{"compound": "Na3HCl2", "space_group": "P-3m1", "method": "PBEsol", "remark": "without LO-TO splitting", "highest phonon wavenumber at q = 0 (without LO–TO splitting) [cm⁻¹]": 686}